Computed values

Calculations on cubic pyrochlore Pb₂Ta₂O₇ with r²SCAN yield a theoretical density of 9.542 g/cm^3, an average nearest-neighbour interatomic distance of 2.091 angstrom, an a-axis length of 10.73 angstrom and an average Pb-site bond length (2 nearest neighbors) of 2.324 angstrom.
Calculations on FeNiAs (P-62m) with PBEsol yield a theoretical density of 8.800 g/cm^3, an average nearest-neighbour interatomic distance of 2.313 angstrom, an a-axis length of 5.955 angstrom, a c-axis length of 3.492 angstrom and an average Ni-site bond length (12 nearest neighbors) of 2.559 angstrom.